{"formula": "CuV2F12", "sg": "P-1, triclinic", "xc": "PET-OMat-S+D3(BJ) (machine-learned potential)", "shear modulus (Hill average) [GPa]": 12.52, "Young's modulus (Hill average) [GPa]": 30.84, "Poisson's ratio (Hill average)": 0.231}
{"formula": "rutile-type silicon dioxide(101)", "case": "9.0 Å thick layer", "lab value": "SiO2 (amorphous): ionisation energy = 9.4 eV", "xc": "r2SCAN meta-GGA", "ionization potential [eV]": 7.3}
{"formula": "Ru2CoCu2Al5", "sg": "P4mm", "case": "Fe substituting for Co, 1 in 4", "xc": "r2SCAN meta-GGA", "remark": "doubtful", "lattice constant a [Å]": 2.967, "lattice constant c [Å]": 14.55, "mean distance from the doped site to its 14 nearest neighbours [Å]": 2.686, "change in volume per atom [%]": 0.097}
{"formula": "La6RhZn2", "sg": "P-62m, hexagonal", "case": "neutral Rh interstitial, 27-atom cell, μ_i = μ_i(pure element)", "xc": "DFT (PBEsol)", "defect formation energy [eV]": -1.1}
{"formula": "Ti4NiCu", "sg": "P4/mmm", "case": "Co substituting for Ni, 1 in 4", "xc": "HISS", "density of states within about 0.4 eV of the Fermi level [states/eV per atom]": 0.464}
{"formula": "ZrAuCu", "sg": "P-6m2", "case": "Pd substituting for Au, 6.25% Pd", "xc": "r2SCAN meta-GGA", "density of states within about 0.4 eV of the Fermi level [states/eV per atom]": 0.614}
{"formula": "K3NaAg2SbBi", "sg": "Pm", "xc": "DFT (PBEsol)", "bulk modulus [GPa]": 19}
{"formula": "CaMn4Ge6", "sg": "I-42m, tetragonal", "xc": "vdW-DF-C09", "net moment [μB per atom]": 0.5}
{"formula": "Mg2ZnHgSe2Te2", "sg": "Amm2", "xc": "MACE-MPA-0 (machine-learned potential)", "bulk modulus [GPa]": 40}
{"formula": "Pd6Au5Al", "sg": "Immm, orthorhombic", "case": "neutral Au vacancy defect (site 2 of 3), 24-atom cell, μ_i = μ_i(pure element)", "xc": "r2SCAN meta-GGA", "defect formation energy [eV]": 1.5}
{"formula": "Ti2PdS6", "sg": "P-1", "xc": "rev-vdW-DF2", "remark": "doubtful: it includes the strain energy of another functional's geometry", "energy of formation [eV per atom]": -1.0}
{"formula": "ordered ZrPdCuGa0.5Al0.25In0.25", "sg": "I-42m, tetragonal", "xc": "SevenNet-l3i5 (machine-learned potential)", "transverse speed of sound in a polycrystal [km/s]": 1.566, "elastic Debye temperature [K]": 208.3}
{"formula": "ScIrSn", "sg": "P-62m", "case": "(10-10) surface, 6.5 Å film", "xc": "DFT (PBEsol)", "density of states within about 0.2 eV of the Fermi level [states/eV per atom]": 0.729}
{"formula": "stannite-type CuMn2InSe4", "sg": "I-42m, tetragonal", "case": "neutral Cu-on-Mn antisite, 32-atom cell, μ_i = μ_i(pure element)", "xc": "r2SCAN meta-GGA", "defect formation energy [eV]": 1.6}
{"formula": "ordered In0.2Ga0.8As0.2Sb0.8(100)", "sg": "Imm2, orthorhombic", "case": "8.7 Å thick layer", "xc": "r2SCAN meta-GGA", "ionization potential [eV]": 4.9}
{"formula": "Hg2ZnS3(010)", "sg": "Cmc2_1, orthorhombic", "case": "10.5 Å thick layer", "xc": "Stillinger-Weber (force field)", "surface energy [J/m²]": 0.7}
{"formula": "Hf5S3Se5Te2", "sg": "P3m1", "case": "I substituting for Se (site 2 of 5), 1 in 15", "xc": "r²SCAN+D3(BJ)", "lattice constant a [Å]": 3.754, "lattice constant c [Å]": 31.41, "mean distance from the doped site to its 3 nearest neighbours [Å]": 2.954, "change in volume per atom [%]": 0.755}
{"formula": "Pt2Te3", "sg": "C2/m", "case": "Al substituting for Pt (next to 3 Pt and 3 Te), 1 in 12", "xc": "MACE-MPA-0 (machine-learned potential)", "substitution energy [eV]": 0.2}
{"formula": "ceria (cerium(IV) oxide)", "case": "(111) face, 9.3 Å thick layer", "lab value": "CeO2 (Fm-3m): mean surface energy = 0.86 J/m² (surface enthalpy, hydrated surface, averaged over facets, calorimetry on nanoparticles)", "xc": "r²SCAN+SOC", "surface energy [J/m²]": 0.9}
{"formula": "SnGeS2Se2", "sg": "P21/m", "case": "sheet, 2 layers", "xc": "HSE06 hybrid DFT", "computed band gap [eV]": 1.1}
{"formula": "CaAuAs", "sg": "P31m", "case": "Ge substituting for As (next to 3 Au and 6 Ca), 1 in 9", "xc": "r2SCAN meta-GGA", "substitution energy [eV]": 0.9}
{"formula": "Fe7Pt3Ni2", "sg": "P2/m, monoclinic", "case": "Mo substituting for Fe (site 4 of 5), 1 out of 14", "xc": "DFT (PBEsol)", "substitution energy [eV]": 0.0}
{"formula": "Ba2Ca3Ag2(110)", "sg": "C2/m, monoclinic", "case": "4.2 Å thick layer", "xc": "HSE03", "work function [eV]": 2.5}
{"formula": "V4AgS8(001)", "sg": "I-4m2, tetragonal", "case": "4.8 Å thick layer", "xc": "HSE06 hybrid DFT", "remark": "doubtful: it includes the strain energy of another functional's geometry", "surface energy [J/m²]": -0.2}